Crystal  System  Functional  Remark  Result
the aqueous cleavage of the Si-O bond of Si(OH)3-OSiH3 (a cluster model of SiO2) by F⁻  no further explicit waters, etchant at 1 mol/L, associative path  ωB97M-V/C-PCM//B3LYP-D4  this method missed its lab check; with so few waters the separated reactants lie too high, so the etchant seems too reactive  largest free energy barrier at 25 °C measured from the reactants or any preceding minimum 40.7 kJ/mol; log₁₀(k_TST/s⁻¹) per bond (25 °C, [etchant] = 1 M) 5.7
aqueous etch step in which HF breaks the Si-N bond of Si(OH)₂-NH in silicon nitride modeled as the ring cluster Si(OH)₂NH(SiH₂NH)  3 additional explicit H₂O, etchant at 1 mol L⁻¹, alternative pathway (associative) rather than the lowest found  r2SCAN-D4/SMD//B3LYP-D4  this method missed its lab check; ωB97M-V's Si-N barriers are far below those from measured etch rates  largest free energy barrier at 25 °C measured from the reactants or any preceding minimum 17.1 kJ/mol
B–O bond scission by F⁻(aq) in the BF₂–OSi(OH)₃ cluster model of borosilicate glass  with 3 extra explicit water molecules and 1 M etchant, via an associative route  PBE0-D3(BJ)/SMD//B3LYP-D4  this method missed its lab check; a lower path may exist  ΔG‡(25 °C, largest rise from reactants or any earlier minimum, incl. off-path) 137.5 kJ/mol; log₁₀(k_TST/s⁻¹) per bond (25 °C, [etchant] = 1 M) -11.3
aqueous oxidation of the Si-H bond of Si(SiH3)(NH2)(OH)-H (a cluster model of silicon with nitrogen) by H2O2  3 additional explicit water molecules, 1 M etchant, stepwise oxidation  r2SCAN-D4/SMD//B3LYP-D4  this method missed its lab check; probably overstates the barrier, as another protonated group would leave first  largest free energy barrier at 25 °C measured from the reactants or any preceding minimum 41.6 kJ/mol; log₁₀(k_TST/s⁻¹) per bond (25 °C, [etchant] = 1 M) 5.5